First-principles data

DFT-PBEsol run on hexagonal LiAgF2 [P63/mmc] finished: atomic volume = 10.7 Å³ per atom